Calculated properties

crystal  space group  system  theory  result
Ag2 Al1 Co3  C2/m  -  DFT-PBEsol  min. internuclear distance 2.392 Å
In4AlP4Sb  I-4m2  (100) surface, 8.4 Å film  DFT-r2SCAN  calculated bandgap energy 0.87 eV